Cu2GaInSe4 [I-4] (+2.4% biaxial strain in the (001) plane) was studied in DFT-PBE (remark: doubtful: it includes the strain energy of another functional's geometry), where its E_strained − E_unstrained equals -5.185 meV/atom. Within PET-MAD-S 1.6 (machine-learned potential), W3MoGeSi7 [Cm] (+2.4% biaxial strain in the (001) plane, other dimensions held) is found to have an E_strained − E_unstrained of 23.02 meV/atom and a mean in-plane stress σ∥ (positive = tensile) of 10.76 GPa.